- TaW₆Os₂Ga (R3m): r2SCAN net magnetic moment 0.00 μB per atom